First-principles data

When GaN (F-43m) is measured, the band gap is 3.3 eV (zincblende, 0 K). HSE06 hybrid DFT gives zinc-blende gallium nitride a calculated minimum vertical gap between the valence and conduction bands of 3.05 eV.

In experiments on CuCrO2 (R-3m), the band gap is 3.2 eV. r2SCAN+U+rVV10 gives CuCrO2 (R-3m) a calculated Eg of 2.37 eV.

Measurements on CaV2O4 (Pnma) find an ordered moment of 1 μB (orthorhombic, for V, 4.2 K). r2SCAN meta-GGA gives post-spinel CaV2O4 a largest local moment of 1.45 Bohr magnetons, a μ_0M_s of 0.00 T and an energy gain of the FM state over the most stable alternative spin configuration of -25 meV per magnetic atom.

the study of doping limits (r2SCAN, against HSE06's band edges) predicts that ordered Ta0.5Nb0.5O2 (I4_1/a) has a p-type doping limit above the VBM of 0.91 eV.

r2SCAN meta-GGA predicts that Bi5O4F7 (Aea2) has a magnetic moment of 0.00 Bohr magnetons per atom.

r2SCAN+rVV10 predicts that the (3 1 1) surface of thallium tin bromide Tl6SnBr8 (Fm-3m) has a surface energy per unit area of 0.21 J/m^2.

r2SCAN+U predicts that Mg7NiO8 (P4/mmm) has a calculated Eg of 4.09 eV.

r2SCAN meta-GGA predicts that Na2Cu3Ge4O12 (P-1) (remark: the magnetic order is undecided) has a magnetic moment of 0.05 Bohr magnetons per atom.

r2SCAN meta-GGA gives the Na-Ac-Pt compound NaAc3Pt8 (R3m) a ρ of 15.40 g cm⁻³, an E_hull (compound itself excluded from the hull) of 14 meV atom⁻¹, a cohesive energy of 5.76 eV atom⁻¹ and a density of states at the Fermi level of 0.71 per eV per atom.

r2SCAN+U gives an ilmenite-type MgMnO3(0001) slab an E_ads(H) on an anion of -0.74 eV.

HSEsol predicts that Cs8Sm7GaGe8Se32 (P1) (remark: 4f levels left out) has a calculated Eg of 2.28 eV.

r2SCAN meta-GGA gives the Fe-Zn compound FeZn2 (Cmcm) a ρ of 7.91 g cm⁻³, an E_hull (compound itself excluded from the hull) of 8 meV atom⁻¹, a cohesive energy of 2.56 eV atom⁻¹ and a density of states at the Fermi level of 0.31 per eV per atom.

r2SCAN meta-GGA gives the titanium tin oxide Ti4SnO10 (P1) (nonmagnetic calculation) a volume of 10.8 Å^3/atom.

r2SCAN meta-GGA predicts that a neutral V_Ga center in Y-Pd-Ga compound YPd5Ga2 (I4/mmm) (gallium-rich environment) has an E_f of 1.52 eV.

r2SCAN meta-GGA predicts that CuSn2As3 (Cc) has a volume of 25.6 Å^3/atom.

r2SCAN meta-GGA gives the (1 0 1) surface of Hf-Nb-Mo compound HfNb2Mo (Immm) a surface energy per unit area of 2.43 J/m^2.

r2SCAN meta-GGA predicts that the (1 0 0) surface of europium indium oxide Eu3InO (Pm-3m) has a r²SCAN adsorption energy E_ads of molecularly adsorbed NH3 of -0.54 eV.

DFT (PBEsol) gives the (1 1 0) surface of titanium niobium boride TiNb2B4 (Immm) a surface energy per unit area of 3.49 J/m^2.

r2SCAN meta-GGA gives a neutral N vacancy in MgHf4N5 (C2/m) (N-rich) an E_f of 3.94 eV.

DFT-LDA gives interstitial H in ScHf5N6 (C2/m) a single-atom hydrogen binding energy in the host of -1.36 eV, an excess volume of the cell with one added H atom over the pristine cell of 2.9 Å³ and a change in total magnetic moment of the cell on adding one H atom of 0.00 Bohr magnetons.

r2SCAN+rVV10 gives the rubidium sodium silver phosphide RbNa2Ag3P2 (R-3m) a ρ of 4.62 g cm⁻³, an E_hull (compound itself excluded from the hull) of 7 meV atom⁻¹ and a cohesive energy of 2.81 eV atom⁻¹.

the study of adsorption in HSE06+D4 (starting from r2SCAN's structures) predicts that the (10-10) surface of osmium boride Os2B3 (P6_3/mmc) has a HSE06+D4 adsorption energy of hydrogen of -0.88 eV, an E_ads of CO (HSE06+D4) of -2.73 eV and a hydrogen adsorption energy minus CO adsorption energy from HSE06 with the D4 dispersion correction of 1.85 eV.

r2SCAN meta-GGA predicts that the sodium praseodymium selenide NaPrSe2 (R-3m) (remark: 4f moments left out) has a magnetic moment of 0.00 Bohr magnetons per atom.

r2SCAN+U gives CaLaCoNbO6 (Pc) a magnetic moment of 0.00 Bohr magnetons per atom.